Simulation summary

Formula & Symmetry & Theory & Result & measured \\
\hline
orthorhombic ScAl2N3 & Cmc21, orthorhombic & r2SCAN & electronic dielectric constant 5.02; min. optical phonon freq. (Γ point) 217 cm⁻¹; ω_max(Γ) with LO–TO splitting 867 cm⁻¹; mean wavenumber of the polar vibrational modes 429 cm⁻¹ & - \\
trigonal BaRe2O8 & P-3, trigonal & r2SCAN & electronic dielectric constant 2.55; min. optical phonon freq. (Γ point) 17 cm⁻¹; ω_max(Γ) with LO–TO splitting 1017 cm⁻¹ & - \\
monoclinic Na8Al4Ta3NbO20 & P21/m, monoclinic & r2SCAN & electronic dielectric constant 3.65; min. optical phonon freq. (Γ point) -18 cm⁻¹; ω_max(Γ) with LO–TO splitting 925 cm⁻¹ & - \\
Li5Cu3Ti4O12 & C2/m & r2SCAN+U & electronic dielectric constant 5.25; min. optical phonon freq. (Γ point) 68 cm⁻¹; ω_max(Γ) with LO–TO splitting 784 cm⁻¹; lowest IR-active phonon frequency 74 cm⁻¹; static birefringence 2.19 & - \\
monoclinic HfP2O7 & P21, monoclinic & r2SCAN & electronic dielectric constant 2.63; min. optical phonon freq. (Γ point) 49 cm⁻¹; ω_max(Γ) with LO–TO splitting 1274 cm⁻¹ & - \\
rhombohedral AlRe3O12 & R3m, rhombohedral & r2SCANh & electronic dielectric constant 2.56; min. optical phonon freq. (Γ point) -26 cm⁻¹; ω_max(Γ) with LO–TO splitting 1067 cm⁻¹ & - \\
triclinic Na14Ho13F53 & P1, triclinic & r2SCAN0 & electronic dielectric constant 2.05 & - \\
triclinic MnGaV2O8 & P-1, triclinic & HSE06, on the structure from r2SCAN+U & electronic dielectric constant 4.79 & - \\
tetragonal Li5Sc4NbRh4CdSn5 & I-4, tetragonal & r2SCANh & electronic dielectric constant 21.86; min. optical phonon freq. (Γ point) 84 cm⁻¹; ω_max(Γ) with LO–TO splitting 420 cm⁻¹ & - \\
monoclinic Ga4V2O11 & P21/c, monoclinic & r2SCAN & electronic dielectric constant 3.80; min. optical phonon freq. (Γ point) -45 cm⁻¹; ω_max(Γ) with LO–TO splitting 1037 cm⁻¹ & - \\
HfV2O7 & Pa-3 & r2SCAN+U & electronic dielectric constant 3.77 & - \\
cubic Sc3Cu3Sb4 & I-43d, cubic & r2SCAN & electronic dielectric constant 29.59; min. optical phonon freq. (Γ point) 83 cm⁻¹; ω_max(Γ) with LO–TO splitting 238 cm⁻¹ & - \\
rhombohedral Bi2VTe4 & R-3m, rhombohedral & PBEsol+U, on the structure from r2SCAN+rVV10 & electronic dielectric constant 21.21 & - \\
triclinic Cu2Ti3Nb2O12 & P-1, triclinic & HSE06 & electronic dielectric constant 4.94; min. optical phonon freq. (Γ point) 49 cm⁻¹; ω_max(Γ) with LO–TO splitting 958 cm⁻¹ & - \\
Mg2Ga2(CN2)5 & P1 & r2SCANh & electronic dielectric constant 3.15; min. optical phonon freq. (Γ point) 59 cm⁻¹; ω_max(Γ) with LO–TO splitting 2297 cm⁻¹ & - \\
w-BN & - & r2SCAN & electronic dielectric constant 4.46; min. optical phonon freq. (Γ point) 487 cm⁻¹; ω_max(Γ) with LO–TO splitting 1300 cm⁻¹; mean wavenumber of the polar vibrational modes 1044 cm⁻¹ & BN (zincblende, F-43m): electronic permittivity 4.5 \\
ScTaO4 & I41md & r2SCAN & electronic dielectric constant 4.78; min. optical phonon freq. (Γ point) 99 cm⁻¹; ω_max(Γ) with LO–TO splitting 846 cm⁻¹; mean wavenumber of the polar vibrational modes 195 cm⁻¹ & - \\
orthorhombic Ra3SiO & Pnma, orthorhombic & r2SCAN & electronic dielectric constant 13.80; min. optical phonon freq. (Γ point) 29 cm⁻¹; ω_max(Γ) with LO–TO splitting 276 cm⁻¹; mean wavenumber of the polar vibrational modes 100 cm⁻¹ & - \\
tetragonal Zr3TiO8 & I-42m, tetragonal & HSE06 & electronic dielectric constant 4.79; min. optical phonon freq. (Γ point) 102 cm⁻¹; ω_max(Γ) with LO–TO splitting 820 cm⁻¹ & - \\
rhombohedral SnGe3S4 & R3, rhombohedral & r2SCANh & electronic dielectric constant 8.21; min. optical phonon freq. (Γ point) 64 cm⁻¹; ω_max(Γ) with LO–TO splitting 330 cm⁻¹ & - \\
monoclinic SrCN2 & C2/m, monoclinic & r2SCANh & electronic dielectric constant 3.00; min. optical phonon freq. (Γ point) 42 cm⁻¹; ω_max(Γ) with LO–TO splitting 2168 cm⁻¹ & - \\
tetragonal Ta2MoO6 & P42/mnm, tetragonal & HSE06, on the structure from r2SCAN & electronic dielectric constant 7.93 & - \\
cubic RaHfO3 & Pm-3m, cubic & r2SCAN & electronic dielectric constant 4.40; min. optical phonon freq. (Γ point) 113 cm⁻¹; ω_max(Γ) with LO–TO splitting 636 cm⁻¹; mean wavenumber of the polar vibrational modes 183 cm⁻¹ & - \\
orthorhombic AlNb4V3O16 & Pmm2, orthorhombic & HSE06, on the structure from r2SCAN+U & electronic dielectric constant 5.35 & - \\